DFT results

At the DFT-PBE level, a Ti dopant on a Ta site (TiTa) (8-fold site) in Ru5Ta3B2 (P4/mbm, #127) (1 in every 12 substituted) shows an energy of substitution of -0.89 eV.
At the DFT-r2SCAN level, Sn substituting for Al (next to 6 Ni) in PtNi2CuAl6 (P3m1) (1 in 18) shows an energy of substitution of 1.20 eV.
According to PET-OMAD-S (machine-learned potential), a Si dopant on a B site (SiB) (site 1 of 3) in B3Al4NAs6 (Cm, #8) (1 in every 9 substituted) has an energy of substitution of -0.14 eV.
According to r²SCAN+D3(BJ), a Cl dopant on a Se site (ClSe) in HfSSe (P3m1, #156) (1 in every 9 substituted) has an energy of substitution of -0.49 eV.
According to PW91, S substituting for N in Zr4C3N (R-3m) (1 in 4) (remark: doubtful: it includes the strain energy of another functional's geometry) has an energy of substitution of 1.43 eV.
According to PET-OMat-S+D3(BJ) (machine-learned potential), a Se dopant on an As site (SeAs) in Mg6As2BiSb (Fmm2, #42) (1 in every 10 substituted) has an energy of substitution of -0.54 eV.
At the DFT-PBEsol level, In substituting for Cd in CdS (R3m) (under -0.75% of biaxial strain in the (111) plane, 1 in 16) shows an energy of substitution of 0.77 eV.
According to DFT-r2SCAN, a Fe dopant on an Al site (FeAl) in AlSc (R-3m, #166) (biaxial ε_∥ = +4.5% on (111), doping level 1/16) has an energy of substitution of 0.70 eV.
At the DFT-PBEsol level, a Mg dopant on a Zn site (MgZn) in Zn2Ag3 (R-3m, #166) (1 in every 14 substituted) (remark: doubtful: it includes the strain energy of another functional's geometry) shows an energy of substitution of -0.31 eV.
At the PBE+D3(BJ) level, an As dopant on a Se site (AsSe) (site 2 of 3) in ordered GaSe0.75S0.25 (P3m1, #156) (1 in every 12 substituted) (remark: doubtful) shows an energy of substitution of 1.56 eV.
At the PBE+D3(BJ) level, V substituting for Ta in TaMoS3Te (P3m1) (1 in 4) shows an energy of substitution of 0.66 eV.
According to PET-OMat-S+D3(BJ) (machine-learned potential), a Cl dopant on a S site (ClS) (site 2 of 3) in ordered HfS1.75Se0.25 (P3m1, #156) (1 in every 21 substituted) has an energy of substitution of -0.54 eV.
At the DFT-r2SCAN level, a Cl dopant on an O site (ClO) in delafossite CoPdO2 (R-3m, #166) (1 in every 14 substituted) (remark: doubtful: it includes the strain energy of another functional's geometry) shows an energy of substitution of 3.35 eV.
According to DFT-r2SCAN, a C dopant on a N site (CN) (site 2 of 2) in β-trisilicon tetranitride (P63/m, #176) (1 in every 16 substituted) (remark: doubtful) has an energy of substitution of 3.65 eV.
At the DFT-r2SCAN level, a vanadium dopant on a Ti site in Ti2ZrN3 (I4/mmm, #139) (1 in every 10 substituted) (remark: doubtful) shows an energy of substitution of 1.29 eV.
At the DFT-PBEsol level, P substituting for As (site 5 of 5) in Ga3Al2As5 (Cm) (1 in 15) shows an energy of substitution of -0.20 eV.
According to r²SCAN+D3(BJ), Cl substituting for Se (site 4 of 4) in Hf2ZrS2Se4 (Cm) (1 in 12) has an energy of substitution of -0.58 eV.
At the PET-OMat-S+D3(BJ) (machine-learned potential) level, Sn substituting for Ga (next to 1 Ga and 3 Se) in Ga2SeS (P-6m2) (1 in 16) shows an energy of substitution of 0.92 eV.
At the DFT-PBEsol level, an Ag dopant on an Au site (AgAu) in AuPd (R-3m, #166) (1 in every 16 substituted) shows an energy of substitution of -0.06 eV.
At the SevenNet-l3i5 (machine-learned potential) level, a Fe dopant on a Co site (FeCo) in Cu2CoSnS4 (copper cobalt tin sulphide) (I-42m, #121) (1 in every 4 substituted) shows an energy of substitution of -0.30 eV.
According to DFT (LDA), a Mg dopant on a Sb site (MgSb) in pyrargyrite silver orthothioantimonite (1 in every 4 substituted) (remark: doubtful: it includes the strain energy of another functional's geometry) has an energy of substitution of -1.20 eV.
According to optB88-vdW, a Se dopant on a S site (SeS) (next to 1 Hf and 2 Pt) in PtHfS2Te2 (Pm, #6) (1 in every 8 substituted) (remark: doubtful: it includes the strain energy of another functional's geometry) has an energy of substitution of 0.31 eV.
At the DFT-PBE level, N substituting for Ge (site 7 of 8) in SnGe4Si (P3m1) (1 in 24) (remark: doubtful) shows an energy of substitution of 2.38 eV.
At the PET-OMat-S (machine-learned potential) level, substitutional Sb (SbSe) in trigonal elemental selenium (P3121, #152) (1 in every 27 substituted) shows an energy of substitution of -0.10 eV.